Simulation summary

Calculations on the 42 In atoms in amorphous multicomponent oxide with In, Ga and Zn cations in a mole ratio of 3:1:1 (defect-free, quenched sample 6) with r2SCAN with semicore states (remark: such values missed their lab check, which had only other elements; a learned potential made the glass) yield a mean size of the quadrupole coupling C_Q of ¹¹⁵In (over all) of 223 MHz, a mean size of the quadrupole coupling C_Q of ¹¹⁵In (over the 18 bonded to 5 O) of 257 MHz and a mean size of the quadrupole coupling C_Q of ¹¹⁵In (over the 23 bonded to 6 O) of 193 MHz.

With LAK on r2SCAN geometries, we obtain for the 36 In atoms in amorphous In-Ga-Zn oxide (In:Ga:Zn = 3:2:1) (defect-free, quenched sample 6) (remark: such values missed their lab check, which had only other elements; a learned potential made the glass) a mean size of the quadrupole coupling C_Q of ¹¹⁵In (over all) of 186 MHz, a mean size of the quadrupole coupling C_Q of ¹¹⁵In (over the 19 bonded to 5 O) of 181 MHz and a mean size of the quadrupole coupling C_Q of ¹¹⁵In (over the 16 bonded to 6 O) of 193 MHz.

With HSE06 on r2SCAN geometries, we obtain for amorphous In-Ga-Zn oxide (In:Ga:Zn = 1:3:6) (defect-free) (remark: such values missed their lab check, which had only other elements; a learned potential made the glass) a mean size of the quadrupole coupling C_Q of ¹¹⁵In (mean over 8 quenched samples) of 219 MHz, a mean size of the quadrupole coupling C_Q of ¹¹⁵In (lowest of 8 quenched samples) of 189 MHz, a mean size of the quadrupole coupling C_Q of ¹¹⁵In (highest of 8 quenched samples) of 278 MHz and a scatter (1σ) of the mean size of the quadrupole coupling C_Q of ¹¹⁵In (over 8 quenched samples) of 33 MHz.